Computed values

GLLB-SC predicts that CdBe7S5Se3 (P3m1) (+1.5% biaxial strain in the (0001) plane) has a theoretical band gap of 3.63 eV.

r²SCAN+rVV10 predicts that SnGeO2 (P4mm) has a theoretical band gap of 0.70 eV.

PBEsol+DMFT gives LiAgRuH6 (P-6m2) a theoretical band gap of 0.00 eV.

HSE06 gives Mg2CdZnTe3Se (Pmm2) a theoretical band gap of 1.99 eV.

MS-B86bl predicts that V5Pd (Cmmm) has a theoretical band gap of 0.00 eV.

LMBJ gives chalcopyrite copper aluminum disulfide (biaxial ε∥ = +3%, (110) plane) a theoretical band gap of 2.22 eV. Experimentally, unstrained CuAlS2 (I-42d) has a band gap of 3.4 eV.

TM predicts that RbKNb2O6 (I4mm) has a theoretical band gap of 1.62 eV.

TASK gives orthorhombic germanium selenide (uniaxial [010] strain of +1%, laterally clamped) a theoretical band gap of 1.55 eV. When unstrained GeSe (orthorhombic distorted rocksalt, Pnma) is measured, the band gap is 1.1 eV.

HSE06 predicts that TaGaP (P4/nmm) has a theoretical band gap of 0.00 eV.

HSE06 predicts that ZrPt2S2Te4 (P3m1) (+0.75% biaxial strain in the (0001) plane) has a theoretical band gap of 0.00 eV.

DD-RSH-CAM predicts that Ca4H6BrCl (C2/m) (biaxial ε∥ = -0.75%, (010) plane) has a theoretical band gap of 3.41 eV.

SOGGA predicts that HfIr3 (Pm-3m) has a theoretical band gap of 0.00 eV.

r2SCAN gives InBiSe2 (R3m) a theoretical band gap of 0.76 eV.

HSE06 gives PbMgC2O6 (R-3) (at the lattice parameters of BaMgC2O6) a theoretical band gap of 5.56 eV.

LDA predicts that Ca2OsO6 (P-3) (on the lattice of Sr2OsO6) has a theoretical band gap of 0.96 eV.

HSE06 gives germanium monosulfide (Cmc2_1) a theoretical band gap of 1.43 eV. When GeS (Pnma) is measured, the band gap is 1.65 eV.

PBEsol predicts that NbAgAu3 (Cm) has a theoretical band gap of 0.00 eV.

HSE06 predicts that SrCa2Ga2As4 (C2/m) has a theoretical band gap of 0.45 eV.

LDA gives antimony sulfobromide (C2/m) a theoretical band gap of 1.07 eV. Measurements on SbSBr (Pnma) find a band gap of 2.2 eV (single crystal, photoconductivity spectrum).

PBEsol predicts that TaGe2 (P6222) (+1.5% shear strain between [0001] and [1-100]) has a theoretical band gap of 0.00 eV. As measured, unstrained TaGe2 (C40, P6222) has a band gap of 0 eV (a metal, no gap).

v2-sregTM gives Sc3NiCu2 (Cmmm) a theoretical band gap of 0.00 eV.

r²SCAN+SOC gives TiCuRhGa (I-4m2) (at the lattice parameters of TiIrRhGa) a theoretical band gap of 0.00 eV.

PBEsol predicts that Ba2SrPbTe4 (P2/m) has a theoretical band gap of 1.75 eV.

HSE06 predicts that BeZn3Se3Te (R3m) has a theoretical band gap of 1.76 eV.